DFT results

DFT (PBE) run on Na2CdCl4 in No. 55, (010) surface plane, 5.9 Å thick film finished: valence band maximum below the vacuum level = 7.0 eV
HSE06@PBE run on AlInO3 in No. 161, (11-20) surface plane, 7.7 Å thick film finished: valence band maximum below the vacuum level = 7.8 eV
DFT (PBEsol) run on monoclinic ZrO2, (010) surface plane, 10.5 Å thick film finished: valence band maximum below the vacuum level = 3.7 eV
r2SCAN meta-GGA run on TiSSe in No. 160, 2D sheet, 1-layer finished: valence band maximum below the vacuum level = 6.5 eV